Compound	Case	Method	Remark	Result
breaking of the Si-O bond in a cluster model of SiO2, Si(OH)3-OSiH3, on reaction with H3PO4 in the aqueous phase	6 further explicit waters, etchant at 1 mol/L, associative path	r2SCAN-D4/SMD//B3LYP-D4	this method missed its lab check; in ωB97M-V/SMD it lies below a neighboring minimum, so is no barrier from that side	G(TS2) − G(separated reactants) for H transfer at 25 °C 52.2 kJ/mol
fluorine-terminated m-HfO2(001) with a bridging F density of 7.6 nm⁻²	O atom (bonded to C) of intact adsorbed CO, coverage 0.95 per nm²	r2SCAN on r2SCAN+rVV10 geometries	one of several forms of this termination; the surface is metastable, as it has a lower form; less sure, as electrons probably drifted into a level that the hole pulls down	Bader charge of O with the core hole (hole charge included) -0.62 e; gain in QTAIM electron population of the adsorbate due to the core hole (exaggerates the charge transfer) 0.43
GaN (P63mc) with Sb on 6.25% of the N sites (2.7×10²¹ cm⁻³)	periodic array of neutral dopants, at the undoped r2SCAN lattice, no spin-orbit coupling	LAK on r2SCAN geometries	not checked against measurements	conduction band velocity renormalization v/v_undoped at the nominal Fermi level for one electron per dopant (corrected for Brillouin-zone folding) 0.94; spectral weight of the unfolded conduction band at the hypothetical EF for n = N_dopant 54 %; Sb character of the conduction band at the Fermi level corresponding to one electron per dopant 0.7 %; site-projected conduction-band weight (replaced atom, before doping, at the level reached with one electron per dopant) 4.0 %
baddeleyite (ZrO2)	Sr_Zr-Ge_Zr pair, in its lowest form at each charge	HSE06	not checked against measurements	lowest principal value of the force dipole tensor at defect charge q = -2, Fermi level at the top of the valence band (positive when it dilates the crystal) 1.4 eV; elastic dipole P_mid (intermediate eigenvalue, positive for outward expansion of the crystal), charge -2, EF = VBM 7.6 eV; P1 in the -2 charge state for EF = Ev (elastic dipole principal values ordered P1 ≥ P2 ≥ P3, positive for dilatation of the crystal) 23.0 eV
hydroxylated wurtzite ZnO(0001), with 5.6 bridging OH per nm²	surface Zn atom (bonded to 3 O, and to F of the adsorbate; 1.2 Å below the adsorbate-free surface's top heavy atom) beside reacted NF3 (split into NO (with O from the slab, on O) and 3 × F (on Zn)), coverage 0.92 per nm²	HSE06 ΔSCF on r2SCAN+rVV10 geometries	its lab check passed, but had no case like this; the slab has an unscreened polarization field; the slab's own field lowers the top's lines by roughly 0.2 eV against the substrate's; other products may be lower	Zn 2p3/2 relative binding energy (substrate line set to zero) 0.24 eV
[Cu(C9H6NO)(H2O)4]⁺ in aqueous solution	octahedral, doublet, ligand bound by 1 phenolic O and 1 ring N; ligand, in any protonation state: 8-hydroxyquinolinate	B3LYP-D4/C-PCM with no outer waters	-	Cu–phenolic O bond length 1.955 Å; d(Cu–N_ring) 1.996 Å; shortest copper–water bond length 2.055 Å; maximum Cu–O(water) bond length 2.440 Å
an N dangling bond (backed by two Ga and one Al) with added F near the interface of SiO2 on the polar faces of Al0.25Ga0.75N	1.1 Å into the Al0.25Ga0.75N from interface 2, the N face, (000-1), of Al0.25Ga0.75N against SiO2	HSE06	one site in one model; the passivant doesn't stay bonded at the defect; the defect moves or rebonds away from this site	M_tot (spin) for charge state -2 0.00 μ_B; shortest bond length of the F atom, to Si, charge state -2 1.743 Å; IAO-based partial atomic charge on F at total charge -2 -0.53 e
(110)-oriented rock-salt MgO/ZnO superlattice	2 and 1 cation planes in turn, stress-free, space group Immm	PBEsol	not checked against measurements	lowest zone-centre optical mode frequency (24-atom cell, LO–TO splitting neglected) 111 cm^-1; ω_max(Γ) (optical modes, 24-atom cell, no LO-TO splitting) 624 cm^-1
Ti(OiPr)4 adsorbed on fluorinated rutile TiO2(110), with 5.2 terminal F and 5.2 bridging F per nm²	coverage 0.65 per nm², reacted: split into TiC9H21O3 (on F) and C3H7O (on Ti), 1 Ti-O bond opened	rev-vdW-DF2//r2SCAN+rVV10	not checked against measurements; depends on the slab's thickness; the surface is metastable, as it has a lower form; other products may be lower	energy of reactive adsorption from the gas phase, negative for exothermic adsorption -1.46 eV
the gas-phase oxidative addition Rh(C2H4)2(acac) + CH4 → RhH(C2H4)2(acac)(CH3)	acac: acetylacetonate	ωB97M-V//ωB97X-D3(BJ)	this method missed its lab check on activation energies	activation enthalpy at 298 K relative to the separated reactants on the singlet surface 156.6 kJ/mol
first saddle point along the Si–N bond-breaking path for Si(OH)3-N(CH3)SiH3 (SiCN cluster model) + H2O in the aqueous phase	3 further explicit waters, in pure water, associative path; at this point: Si-O forms	ωB97M-V/SMD//B3LYP-D4	-	WBI of the Si–N bond to the leaving group 0.44; net atomic charge of the silicon centre from intrinsic atomic orbitals 1.82 e; IAO atomic charge on the departing N atom -0.79 e; Wiberg bond index of the forming Si–O bond 0.24
diamond (C)	C_i center, net spin 1 μB at charge -1 and 0 μB at charge -2, in a metastable form at charge -1	r²SCAN	one charge would lose its carrier to a band; this method missed its lab check	(-/2-) defect level above the top of the valence band 4.39 eV; (-/2-) defect level below the bottom of the conduction band -0.03 eV
InP	O_P-N_P pair, charge -1, C1 but nearly Cs symmetry	RPBE at r2SCAN's lattice	-	average O–In bond length (3 bonds of the defect O, 64-site supercell, single k-point) 2.234 Å; average N–In bond length (3 bonds of the defect N, 64-site supercell, single k-point) 2.228 Å
the reaction CH3CH2I* → C2H5* + I* on Mo(110) precovered with 2.3 (Cp) per nm²	1.75 nm² cell	optB88-vdW//rev-vdW-DF2	the same calculation in rev-vdW-DF2 missed its lab check on clean surfaces' barriers; the clean surface's cell may differ in width	coverage-induced shift of the transition-state energy from its clean-surface value, both relative to the gas phase 0.05 eV
a-MgAl2O4	one Ne atom	transition-state theory on r2SCAN on r2SCAN+rVV10 geometries	not checked against measurements; a learned potential made the glass; uncertain by an order of magnitude or more; a real film may be far more permeable	common logarithm of the infinite-dilution permeability in mol m⁻¹ s⁻¹ Pa⁻¹ at T = 25 °C (median of 5 supercells) -57.5; common logarithm of the infinite-dilution permeability in mol m⁻¹ s⁻¹ Pa⁻¹ at T = 200 °C (median of 5 supercells) -41.5; common logarithm of the infinite-dilution permeability in mol m⁻¹ s⁻¹ Pa⁻¹ at T = 400 °C (median of 5 supercells) -33.4
bare hexagonal La2O3(0001)	band of the umbrella of CH3 bonded to N (mixed with the antisymmetric deformation of CH3 bonded to N; 2 modes per cell) at the reacting site after the step SiMe3(NMe2) → SiMe3* + NMe2*, 1.2 nm² cell	r2SCAN+rVV10	such values missed their lab check in r2SCAN+rVV10; the product may have lower forms	harmonic vibrational frequency (intensity-weighted average) 1419 cm^-1
C2H5 adsorbed on Al-terminated Al3Ta(110) precovered with 4.3 C2H5 per nm²	1.4 nm² cell	RPBE//rev-vdW-DF2	the same calculation in rev-vdW-DF2 missed its lab check on clean surfaces	formation energy relative to CH4(g) and H2(g) 2.54 eV; coverage-induced change in adsorption energy from the clean surface (positive if weaker) 1.04 eV
Ti_Si with additional H near the interface of HfO2/SiO2 on strained Si0.75Ge0.25(001) (strained to Si)	3.2 Å into the Si0.75Ge0.25 from interface 1, the upper (001) face of Si0.75Ge0.25 against SiO2	r²SCAN	one site in one model; not checked against measurements	energy released on binding a free H atom, with the defect in charge state -1 both before and after 2.37 eV; binding energy relative to an isolated H atom with the Fermi level at midgap of Si0.75Ge0.25 (positive = bound) 2.25 eV; H removal energy referenced to the free atom at EF = Ev + Eg of Si0.75Ge0.25 (positive if bound) 2.37 eV
near-interfacial oxygen vacancy in the HfSiO4/Si(001) system	7.4 Å into the amorphous HfSiO4 from interface 2, the lower (001) face of Si against HfSiO4, at a site bonded to 1 Hf + 1 Si, Fermi level at the VBM of Si, against O2 molecules	HISS	one site in one model; not checked against measurements	formation energy of the +1 charge state 6.22 eV; formation energy of the 0 charge state 6.47 eV
near-interfacial H_i defect in an a-La2O3/a-HfO2 stack	5.2 Å into the amorphous HfO2 from interface 1, bonded to 1 O at charge +1, bonded to 3 Hf at charge -1	HSE06	one site in one model; this method missed its lab check	(+1/-1) charge transition level above the a-La2O3 VBM 2.98 eV; conduction band minimum of amorphous La2O3 minus the (+1/-1) charge transition level 1.74 eV; (+1/-1) charge transition level above the a-HfO2 VBM 3.66 eV; conduction band minimum of amorphous HfO2 minus the (+1/-1) charge transition level 1.89 eV
monoclinic Ga2O3	W_Ga center, charge 0, spin 3/2, on the Ga site with 6 O at a mean 2.00 Å, about Cs symmetry, nucleus: Ga with 4 O at 1.82 to 1.86 Å, 3.4 Å from the atom with the most spin, mean of 2 alike	HSE06	-	nuclear quadrupole coupling constant (NQCC) of gallium-69 18.9 MHz; quadrupolar asymmetry parameter ηQ 0.57; net spin within the atom's Voronoi cell 0.006 electrons; integrated s spin density inside the atomic PAW sphere 0.004 electrons; site-projected net spin of p character (PAW sphere) 0.003 electrons; d-orbital spin population in the atom's PAW sphere 0.001 electrons
C-type Sc2O3	F_i center	r²SCAN	the guest may have taken a host atom's site	fluorine Bader net charge at a total defect charge of +1 -0.83 e
gaseous TiCl(NH2)2	name: diamidochlorotitanium	binary-encounter-Bethe (BEB) theory on Hartree-Fock orbitals with an ωB97M-V threshold	not checked against measurements	⟨σ_ion v⟩ for Maxwellian electrons at kT_e = 2 eV 3.5e-16 m³/s; ⟨σ_ion v⟩ for Maxwellian electrons at kT_e = 3 eV 2.6e-15 m³/s; ⟨σ_ion v⟩ for Maxwellian electrons at kT_e = 5 eV 1.6e-14 m³/s
amorphous In-Ga-Zn oxide (In:Ga:Zn = 4:1:1)	O atom (bonded to 4 In; 3.39 Å from the defect) at an O vacancy with one H 4.0 Å away (charge -1; as H on metal; the missing O was bonded to 4 In; the metals nearest to the vacant site are In at 1.7 Å, In at 1.9 Å, In at 2.0 Å, Zn at 3.7 Å and Ga at 3.8 Å)	r²SCAN	such values missed their lab check; a learned potential made the glass; metals trap two of the electrons, and in HSE06 such forms are almost never as stable as charge +1	¹⁷O quadrupole coupling C_Q (eQV_zz/h) -2.61 MHz; ηQ 0.68